Within ωB97M-V//ωB97X-D3(BJ), the gas-phase dissociative electron attachment e⁻ + SnH3Me → SnH2Me⁻ + H (remark: not checked against measurements) is found to have a minimum energy thermochemically required for the reaction at 0 K of 1.53 eV.